KGd2CuSe4 (space group Cmcm, orthorhombic) was studied in r²SCAN+rVV10, where its average K vibrational frequency ω_av equals 119 cm⁻¹, its average Gd vibrational frequency ω_av equals 105 cm⁻¹, its average Cu vibrational frequency ω_av equals 118 cm⁻¹ and its average Se vibrational frequency ω_av equals 140 cm⁻¹.